{"formula": "ordered GaSe₀.₅S₀.₅", "case": "ultrathin sheet, biaxially strained in plane by +1%", "xc": "DFT-LDA", "electron effective mass m* [m0]": 0.18}
{"formula": "rhombohedral LiNbO₃", "sg": "R3c", "xc": "PET-MAD-S 1.6 (machine-learned potential)", "lowest q = 0 optical phonon frequency ν_opt (minus sign if imaginary) [1/cm]": 158.8}
{"formula": "orthorhombic Si₂N₂O", "sg": "Cmc2₁", "case": "under uniaxial strain of +1% in the [001] direction", "xc": "MS2", "electron effective mass m* [m0]": 0.45}
{"formula": "trigonal InGa₂SbAs₂", "sg": "P3m1", "xc": "optB88-vdW", "cell volume per atom [Å3/atom]": 27.7}